Computed values

splitting of CH2OH* into co-products CH2* and OH* on the (100) face of iridium by rev-vdW-DF2 => C-O separation at the saddle point for the dissociating bond 1.90 Å, TS imaginary mode frequency with a frozen slab (absolute value) 372 cm^-1, transition-state net Bader charge of the adsorbate -0.29 e, E_ZPE(TS) − E_ZPE(IS) -0.08 eV
reaction Ti(CH3CH(CH3)O)* → TiO* + CH3CHCH3* on N/Ti-terminated TiN(100) by rev-vdW-DF2 => C-O separation at the saddle point for the dissociating bond 2.08 Å, TS imaginary mode frequency with a frozen slab (absolute value) 357 cm^-1, transition-state net Bader charge of the adsorbate 0.05 e, E_ZPE(TS) − E_ZPE(IS) -0.12 eV
the reaction CO* → C* + O* on Si/Ti-terminated Ti5Si3(0001) by rev-vdW-DF2 (remark: the program warned about an electronic state) => C-O separation at the saddle point for the dissociating bond 1.89 Å, TS imaginary mode frequency with a frozen slab (absolute value) 208 cm^-1, transition-state net Bader charge of the adsorbate -2.25 e, E_ZPE(TS) − E_ZPE(IS) -0.07 eV